First-principles data

DFT (r2SCAN) run on Ga2Al3PAs4 [R3m] (remark: without LO-TO splitting) finished: highest-frequency Γ mode without LO–TO splitting = 439 1/cm
DFT-PBEsol run on NaBaP (sodium barium phosphide) [P6̄2m] (remark: without LO-TO splitting) finished: highest-frequency Γ mode without LO–TO splitting = 208 1/cm
MACE-MPA-0+D3(BJ) (machine-learned potential) run on LaLuCu2O2Se2 [P4mm] (remark: without LO-TO splitting) finished: highest-frequency Γ mode without LO–TO splitting = 452 1/cm
DFT-PBEsol run on B₄PAs₂Sb [Pmm2], biaxial ε∥ = +0.5%, (100) plane (remark: without LO-TO splitting) finished: highest-frequency Γ mode without LO–TO splitting = 717 1/cm